Simulation summary

r²SCAN run on YZr2Cu4Si4 (#71) finished: stiffness coefficient c11 = 255 GPa, stiffness coefficient c12 = 102 GPa, stiffness coefficient c13 = 77.3 GPa, stiffness coefficient c22 = 228 GPa, stiffness coefficient c23 = 69.1 GPa, stiffness coefficient c33 = 281 GPa
r²SCAN+rVV10 run on BaPb2Sn3Se6 (C2/m) finished: volume per atom = 29.4 Å³/atom
r²SCAN run on EuAu2Ge2 (#139) finished: N(EF) with SOC = 0.55 per eV per atom
r²SCAN run on Bi2IrO6 (#136) finished: magnetic moment per atom = 0.00 Bohr magnetons per atom
r²SCAN+U run on perovskite Mn2CrSbO6 finished: electron effective mass along the b axis = 1.2 m_e, electron effective mass in a direction tilted 28 degrees from the perpendicular to the ab plane = 1.3 m_e, effective mass of electrons at an angle of 28° to the crystallographic a axis = 1.8 m_e
r²SCAN run on BaMg6In4 (#187) finished: number of electrons in occupied 5p states per Ba atom = 6.0, barycentre of the filled part of the Ba 5p band referenced to the Fermi energy = -14.21 eV, number of electrons in occupied 5s states per In atom = 1.6, barycentre of the filled part of the In 5s band referenced to the Fermi energy = -5.70 eV, number of electrons in occupied 5p states per In atom = 3.4, barycentre of the filled part of the In 5p band referenced to the Fermi energy = -2.16 eV
r²SCAN+U shifted to the HSE06 gap run on K4CrO4 (#2) finished: direct optical absorption onset E_onset at 1 μm⁻¹ = 3.30 eV, theoretical optical absorption onset relative to Eg = 0.28 eV, direct optical absorption onset E_onset at 10 μm⁻¹ = 5.92 eV, direct-transition absorption coefficient α(589 nm) = 0.00 per μm, photovoltaic efficiency limit of a 0.5 μm film from direct optical transitions = 2.2 %
r²SCAN run on HfTaMn (#74) finished: 400–700 nm absorption cross section per volume of a sphere in water in the small-particle limit = 11 μm²/μm³, 700–1350 nm absorption cross section per volume of a sphere in water in the small-particle limit = 3.9 μm²/μm³
r²SCAN+rVV10 run on Cs3RbTh2Te6 (#12) finished: zz component of the Rb electric-field-gradient tensor in its principal axis system = 4.14 ×10²¹ V/m², asymmetry parameter η of the Rb EFG tensor = 0.74, magnitude of the Rb quadrupole coupling constant = 13.4 MHz, position of the highest-frequency peak in the rubidium NQR spectrum = 7.25 MHz, zz component of the Th electric-field-gradient tensor in its principal axis system = -12.2 ×10²¹ V/m², asymmetry parameter η of the Th EFG tensor = 0.80
r²SCAN+U run on CsMo(SO4)2 (#147) finished: mean Bader effective charge QB of Cs = 0.93 e, mean Bader effective charge QB of Mo = 2.15 e, mean Bader effective charge QB of S = 4.10 e, mean Bader effective charge QB of O = -1.41 e
r²SCAN run on Hf2ZrNi2Pd2P4 (Pm) finished: percentage of solar radiation absorbed by an opaque slab = 49 %, luminous transmittance of a 10 nm thick film = 23 %, hyperbolic bandwidth = 0.00 eV, mean imaginary part of the interband dielectric function from 800 to 2500 nm = 24
r²SCAN run on Cu2BeSiS4 (I-42m) finished: E(VB) − E(VB−1) = 0.00 eV
r²SCAN run on IrCu2Zn6 (P-3m1) finished: N(EF) with SOC = 0.31 per eV per atom, E_coh with spin-orbit coupling = 2.66 eV/atom
r²SCAN run on Nb5VW4 (#123) finished: theoretical SOC-corrected band gap = 0.00 eV
r²SCAN run on Sc4SnC2S (#187) finished: unscreened Drude ħω_p = 3.71 eV, lowest principal unscreened plasma frequency = 0.25 eV, lowest bulk plasmon energy = 0.96 eV, threshold photon energy ħω_ib for interband absorption = 0.83 eV, width of the transparency window above the plasmon = 0.00 eV, percentage of solar radiation absorbed by an opaque slab = 55 %
r²SCAN+rVV10 run on GaBi (Fmmm) finished: shear modulus of elasticity = 6.7 GPa, elastic modulus = 19.3 GPa, transverse contraction ratio = 0.44, calculated density = 9.00 g/cc, bulk modulus −V(∂P/∂V) = 53.6 GPa, universal anisotropy = 12